Formula	Space group	Case	Method	Remark	Result
cubic gallium arsenide	-	(V$_{Ga}$–Zn$_{Ga}$) defect complex, at the energy minimum of the migration path	DFT (PBEsol)	the pair may not be bound; a rival form or path lies close; the same calculation in r2SCAN missed its lab check	relaxation volume of the defect with charge -4, electron chemical potential at the VBM -17.6 Å3; defect relaxation volume in charge state -4 at E$_{F}$ = E$_{CBM}$ -86.1 Å3
HZO (HfZrO$_{4}$)	Pc, monoclinic	(W$_{Hf}$–Al$_{Zr}$) defect complex, polar orthorhombic phase, Hf and Zr in alternate (001) planes, charge -2, spin 3/2, about C1 symmetry, nucleus: Zr with 7 O at 2.05 to 2.24 Å, 3.42 Å from the atom with the most spin	DD-PBE0 on HSE06 geometries	hardly checked against measurements for such a metal; the isotropic part lacks core polarization	anisotropic component (A∥ − A$_{iso}$)/2 of the ⁹¹Zr hyperfine tensor 0.29 MHz
rocksalt magnesium oxide	-	(Li$_{Mg}$–B$_{Mg}$) defect complex, ground-state configuration in each charge state	DD-r2SCAN	the supercell may bias an open shell's anisotropy; not checked against measurements	minimum eigenvalue of the elastic dipole tensor P(q = +1), electron chemical potential at the VBM (positive for a defect that expands the host) -1.1 eV; middle eigenvalue of the elastic dipole tensor, charge state +1, E$_{F}$ at the valence band maximum (positive for lattice expansion) -0.1 eV; largest principal value of the elastic dipole tensor in charge state +1 with the Fermi level at the VBM (positive for lattice expansion) 7.2 eV
Al3Sc	Pm-3m	randomly placed interstitial B atoms, 5.8 per 100 lattice sites	DFT (PBEsol)	-	typical spacing from one boron atom to the closest other boron atom 3.72 Å; typical nearest-neighbor distance from B to Sc 2.22 Å; typical nearest-neighbor distance from B to Al 2.08 Å; typical spacing from one scandium atom to the closest other scandium atom 3.98 Å; typical nearest-neighbor distance from Sc to Al 2.85 Å; typical spacing from one aluminum atom to the closest other aluminum atom 2.86 Å